Calculations on orthorhombic AlInCa$_2$S$_5$ (Cmc2$_1$, no. 36) with r²SCAN yield a n (E ∥ a) of 2.371, a refractive index for light polarized along the b axis of 2.345 and a refractive index for polarisation parallel to the c-axis of 2.324.
Calculations on SrZrSi2O7 (C2) with r²SCAN yield a refractive index n for polarisation along θ = 16° from z, φ = 180° from x of 1.758, a refractive index for light polarized along the b axis of 1.792 and a refractive index n for polarisation along θ = 74° from z, φ = 0° from x of 1.806.
Calculations on 27H-SiC (P3m1) with r²SCAN yield a refractive index for light polarized perpendicular to the c axis of 2.558 and a refractive index for polarisation parallel to the c-axis of 2.598. Experimentally, SiC (carborundum) has a refractive index of 2.697 (at 589 nm, along c). Experimentally, SiC (phase not stated) has a refractive index of 2.68 (at 496 nm, in the basal plane).
With r²SCAN, we obtain for InPSe₃S (P1, triclinic) a refractive index n for polarisation along θ = 65° from z, φ = −86° from x of 2.455, a refractive index n for polarisation along θ = 87° from z, φ = −177° from x of 2.505 and a refractive index n for polarisation along θ = 25° from z, φ = 87° from x of 2.578.
With r2SCAN and r2SCAN+rVV10, we obtain for triclinic AlGaZnTeSe$_3$ (P1, no. 1) a refractive index n for polarisation along θ = 81° from z, φ = −43° from x of 2.569, a refractive index n for polarisation along θ = 58° from z, φ = 52° from x of 2.594 and a refractive index n for polarisation along θ = 33° from z, φ = −147° from x of 2.621.
Calculations on rhombohedral YAsO$_3$ (R3m, no. 160) with r²SCAN yield a refractive index for light polarized perpendicular to the c axis of 1.823 and a refractive index for polarisation parallel to the c-axis of 1.743.
Calculations on MgTi2O5 (Cmc21) with r²SCAN yield a n (E ∥ a) of 2.206, a refractive index for light polarized along the b axis of 2.153 and a refractive index for polarisation parallel to the c-axis of 2.276. Experiment gives MgTi2O5 (Cmcm) a refractive index of 2.19 (at 589 nm, middle principal value) and a refractive index of 2.11 (at 589 nm, least principal value).
With r²SCAN, we obtain for Ca2GaAlO5 (Ima2) a n (E ∥ a) of 1.884, a refractive index for light polarized along the b axis of 1.829 and a refractive index for polarisation parallel to the c-axis of 1.834.
With r2SCAN and r2SCAN+rVV10, we obtain for 3R-MoSeS (R3m) a refractive index for light polarized perpendicular to the c axis of 3.955 and a refractive index for polarisation parallel to the c-axis of 2.551.
With r²SCAN, we obtain for monoclinic La$_2$SrF$_8$ (Cm, no. 8) a refractive index n for polarisation along θ = 11° from z, φ = 0° from x of 1.530, a refractive index n for polarisation along θ = 79° from z, φ = 180° from x of 1.580 and a refractive index for light polarized along the b axis of 1.583.
With r²SCAN, we obtain for monoclinic TiBa$_2$OF$_6$ (Cc, no. 9) a refractive index n for polarisation along θ = 53° from z, φ = 0° from x of 1.602, a refractive index for light polarized along the b axis of 1.608 and a refractive index for polarisation parallel to the c-axis of 1.753.
Calculations on monoclinic LiGaN$_4$H$_8$ (P2$_1$, no. 4) with r²SCAN yield a refractive index n for polarisation along θ = 36° from z, φ = 180° from x of 1.615, a refractive index for light polarized along the b axis of 1.645 and a refractive index n for polarisation along θ = 54° from z, φ = 0° from x of 1.648.